At the RPBE//r2SCAN+rVV10 level, the reaction CH3O3S* → CH3O2S* + O* at a full inhibitor layer of methanesulfonic acid (bound by MeSO3H → CH3SO3* + ½ H2; 6.1 per nm²) on clean (110) surface of tungsten (1.48 nm² periodic slab model) (remark: r2SCAN+rVV10 missed its lab check on layers' densities and losses; the products may lie far above their lowest places) shows a reaction energy excluding product desorption of -0.70 eV.
At the RPBE at r2SCAN's lattice level, the Se_Si–Oᵢ complex in diamond cubic elemental silicon (charge +2, Cs symmetry, local vibrational mode: the 2nd highest of 2, mostly of atoms other than the defect's O) shows a harmonic vibrational frequency (64-site supercell, single k-point) of 622 cm⁻¹.
According to DFT (r2SCAN), F at a Σ = 5 (001) twist boundary in fcc Rh (most favorable segregation site, 1 solute per 0.72 nm²) has a minimum F-Rh distance from the solute of 2.07 angstrom, a net Bader charge of the F solute of -0.68 e and an atomic volume of the F solute (Voronoi) of 14.8 Å^3.
According to PBEsol on r2SCAN geometries, La_i in amorphous AlN (Fermi energy at midgap) (remark: not checked against measurements; a learned potential made the glass) has a thermodynamically stable charge state of 1 e.